With RPBE, we obtain for Cu diffusion along the coincidence interface of Ru(0001) with Si-terminated 3C-SiC(111) (lattices matched 4:3 by surface cells, in-plane rotation 30°, SiC lattice strained to fit by 1.4% and 1.4%) (remark: the same calculation in r2SCAN missed its lab check; an idealized interface; metastable, as the host can rebuild around the defect) an interstitial or interstitialcy Cu defect energy, with the most stable Cu state there as zero of 2.72 eV.